Compound, Space group, Method, net spin moment [μ_B/atom]
CoGeSe, P2₁/c, r2SCAN+rVV10, 0.00